We ran PBE+D3(BJ) on a sheet of InGaSe2 (R3m) (4 layers) (remark: doubtful) and found that its E_vac − E_VBM is 5.59 eV.

When the (100) surface plane of tetragonal YNi2B2C (I4/mmm) (7.1 Å thick) is calculated with PBE, the calculated bandgap energy is 0.00 eV. When bulk YNi2B2C (I4/mmm) is measured, the band gap is 0 eV (a metal, no gap).